Within r2SCAN, an O atom (bonded to 1 In, 1 Ga and 2 Zn; 1.93 Å from the defect) at an O vacancy (charge +2; the missing O was bonded to 1 Ga and 3 Zn; nearest metals Zn at 1.8 Å, Ga at 2.0 Å, Zn at 2.8 Å, Zn at 2.8 Å and In at 3.5 Å) in amorphous InGaZnO4 of low density (5.24 g/cm³) (remark: not checked against measurements; a learned potential made the glass; includes a lasting rearrangement of the glass; without the cell's charged background, about 0.2 eV higher per unit of positive charge; with the core hole its sign may differ) is found to have an initial-state O 1s core-level shift (CLS) from the mean O binding energy in the defect-free film of -0.31 eV and an initial-state O 1s core-level binding energy shift relative to the same atom in the defect-free structure of 0.02 eV.